DFT results

When a C atom (in C2H4O; bonded to 3 H and C) of reacted MeCHO (inserted into a surface Si-O bond) on surface of dried amorphous SiO$_2$, with exposed Si atoms under strain and 1.4 free OH per square nanometre (surface coverage 0.69 nm⁻²) is calculated with PBEsol ΔSCF on r2SCAN+rVV10 geometries (remark: not checked against measurements; one small patch, and a learned potential made the glass; the surface is metastable, as it has a lower form; other products may be lower), the core-level C 1s binding-energy shift (relative to C bonded to 3 H and C in gaseous MeCHO) is -1.07 eV.
We ran r2SCAN+rVV10//rev-vdW-DF2 on the reaction CH2C* → CH2* + C* on Al/Ni-terminated NiAl(110) (remark: not checked against measurements) and found that its energy of reaction with all species adsorbed separately is 0.72 eV.